Task: estimate the r²SCAN result for Zn$_2$Y (space group P6/mmm, No. 191).
Answer: volume per atom 20.0 Å³ per atom

Q: What does r²SCAN give for V$_2$K$_9$P$_4$F$_5$ (space group Fmm2, No. 42)?
A: The volume per atom is 25.5 Å³ per atom.

Task: estimate the r²SCAN result for SnCo$_3$GeS$_2$ (space group R-3m, No. 166).
Answer: volume per atom 14.4 Å³ per atom

Task: estimate the r²SCAN result for lithium aluminum sulfate (LiAl(SO$_4$)$_2$) (space group P-4, No. 81).
Answer: volume per atom 14.6 Å³ per atom